First-principles data

According to optB88-vdW on rev-vdW-DF2 geometries, an ordered monolayer of the thiol C8H18S (R-SH → RS* + H*, R = octyl, H* on a surface anion) on bare wurtzite ZnO(10-10) (remark: this kind of calculation missed its lab check) has a packing density with the lowest energy per molecule (out of 2.98, 3.98 and 4.47) of 2.98 molecules/nm². At the optB88-vdW on rev-vdW-DF2 geometries level, an ordered monolayer of the thiol C8H18S (R-SH → RS* + ½ H2, R = octyl) on bare TiN(100) (remark: this kind of calculation missed its lab check) shows a packing density with the lowest energy per molecule (out of 3.2, 3.74 and 4.48) of 4.48 molecules/nm². According to rev-vdW-DF2, an ordered monolayer of the phosphonic acid C2H7O3P (R-PO(OH)2 → RPO3H* + H*, R = ethyl, H* on a surface anion) on bare α-Al2O3(0001) slab (remark: this kind of calculation missed its lab check; at one density or more, protons moved, so the layer isn't quite the equation's product; at one density or more, includes a rearrangement of the surface) has a packing density with the lowest energy per molecule (out of 2.56, 3.41 and 5.11) of 2.56 molecules/nm². According to optB88-vdW on rev-vdW-DF2 geometries, an ordered monolayer of the alkene C6H12 (Si-H* + R-CH=CH2 → Si-CH2CH2R*, R = butyl) on (111)-oriented silicon passivated with one hydrogen atom on each topmost atom (remark: this kind of calculation missed its lab check) has a packing density with the lowest energy per molecule (out of 3.13, 3.91 and 5.21) of 3.91 molecules/nm². According to r2SCAN+rVV10 on rev-vdW-DF2 geometries, an ordered monolayer of the alcohol C18H38O (R-OH → RO* + H*, R = octadecyl, H* on a surface anion) on (-111) face of bare monoclinic ZrO2 (remark: this kind of calculation missed its lab check; at one density or more, protons moved, so the layer isn't quite the equation's product) has a packing density with the lowest energy per molecule (out of 2.25 and 4.51) of 2.25 molecules/nm². At the r2SCAN+rVV10 on rev-vdW-DF2 geometries level, an ordered monolayer of the thiol C6H6S (R-SH → RS* + H*, R = phenyl, H* on a surface anion) on clean (101) facet of anatase-phase TiO2 (remark: this kind of calculation missed its lab check; at one density or more, protons moved, so the layer isn't quite the equation's product) shows a packing density with the lowest energy per molecule (out of 2.58, 3.45 and 5.17) of 2.58 molecules/nm². According to optB88-vdW on rev-vdW-DF2 geometries, an ordered monolayer of the phosphonic acid C12H27O3P (R-PO(OH)2 → RPO3H* + ½ H2, R = dodecyl) on (111) face of bare silver (remark: this kind of calculation missed its lab check) has a packing density with the lowest energy per molecule (out of 3.47, 3.97 and 4.63) of 3.97 molecules/nm². According to optB88-vdW on rev-vdW-DF2 geometries, an ordered monolayer of the thiol C8H18S (R-SH → RS* + ½ H2, R = octyl) on (0001) face of bare ruthenium (remark: this kind of calculation missed its lab check) has a packing density with the lowest energy per molecule (out of 3.97, 4.54 and 5.29) of 4.54 molecules/nm². According to r2SCAN+rVV10 on rev-vdW-DF2 geometries, an ordered monolayer of the amine C18H39N (R-NH2 → RNH2*, R = octadecyl) on bare Cu(100) (remark: this kind of calculation missed its lab check; at one density or more, not every molecule is bonded to the surface) has a packing density with the lowest energy per molecule (out of 3.94, 4.51 and 5.26) of 3.94 molecules/nm². At the BEEF-vdW on rev-vdW-DF2 geometries level, an ordered monolayer of the carboxylic acid C3H6O2 (R-COOH → RCOO* + H*, R = ethyl, H* on a surface anion) on bare monoclinic HfO2(001) (remark: this kind of calculation missed its lab check; at one density or more, includes a rearrangement of the surface) shows a packing density with the lowest energy per molecule (out of 2.53 and 3.79) of 2.53 molecules/nm². At the r2SCAN+rVV10 on rev-vdW-DF2 geometries level, an ordered monolayer of the phosphonic acid C12H27O3P (R-PO(OH)2 → RPO3* + H2, R = dodecyl) on (110) face of bare tungsten (remark: this kind of calculation missed its lab check) shows a packing density with the lowest energy per molecule (out of 3.54, 4.04 and 4.72) of 4.72 molecules/nm². At the BEEF-vdW on rev-vdW-DF2 geometries level, an ordered monolayer of the carboxylic acid C12H24O2 (R-COOH → RCOO* + H*, R = undecyl, H* on a surface anion) on bare Cu2O(111) surface (remark: this kind of calculation missed its lab check; a non-stoichiometric surface may be more stable; at one density or more, not every molecule is bonded to the surface; at one density or more, protons moved, so the layer isn't quite the equation's product; at one density or more, includes a rearrangement of the surface) shows a packing density with the lowest energy per molecule (out of 3.23 and 4.84) of 3.23 molecules/nm². At the r2SCAN+rVV10 on rev-vdW-DF2 geometries level, an ordered monolayer of the thiol C11H24S (R-SH → RS* + ½ H2, R = undecyl) on (111) face of bare gold (remark: this kind of calculation missed its lab check; without the metal adatoms that real thiolates bind; without the herringbone reconstruction) shows a packing density with the lowest energy per molecule (out of 3.92, 4.58 and 5.49) of 3.92 molecules/nm². At the optB88-vdW on rev-vdW-DF2 geometries level, an ordered monolayer of the carboxylic acid C13H26O2 (R-COOH → RCOO* + ½ H2, R = dodecyl) on (110) face of bare molybdenum (remark: this kind of calculation missed its lab check; at one density or more, a carboxylate has bent over, and binds through its carbon too) shows a packing density with the lowest energy per molecule (out of 3.58, 4.09 and 4.77) of 3.58 molecules/nm². According to rev-vdW-DF2, an ordered monolayer of the silanetriol C12H28O3Si (O-H* + R-Si(OH)3 → O-Si(OH)2R* + H2O, R = dodecyl) on β-Si3N4(0001) with 6.0 OH and 6.0 NH per nm² (remark: this kind of calculation missed its lab check; the silanes aren't cross-linked) has a packing density with the lowest energy per molecule (out of 2 and 4) of 2.00 molecules/nm². At the rev-vdW-DF2 level, an ordered monolayer of the phosphonic acid C8H19O3P (R-PO(OH)2 → RPO3* + H2, R = octyl) on bare Co(0001) (remark: this kind of calculation missed its lab check) shows a packing density with the lowest energy per molecule (out of 3.17, 3.81 and 4.76) of 4.76 molecules/nm². According to optB88-vdW on rev-vdW-DF2 geometries, an ordered monolayer of the silanetriol C12H12O3Si (O-H* + R-Si(OH)3 → O-Si(OH)2R* + H2O, R = biphenyl-4-yl) on α-quartz SiO2(0001) with a surface concentration of geminal silanols of 9.7 × 10¹⁴ cm⁻² (remark: this kind of calculation missed its lab check; the silanes aren't cross-linked; at one density or more, includes a rearrangement of the surface) has a packing density with the lowest energy per molecule (out of 3.25 and 4.87) of 3.25 molecules/nm². According to rev-vdW-DF2, an ordered monolayer of the phosphonic acid C11H25O4P (R-PO(OH)2 → RPO3H* + H*, R = 11-hydroxyundecyl, H* on a surface anion) on (001) face of bare monoclinic WO3 (remark: this kind of calculation missed its lab check; at one density or more, protons moved, so the layer isn't quite the equation's product) has a packing density with the lowest energy per molecule (out of 1.84 and 3.69) of 1.84 molecules/nm².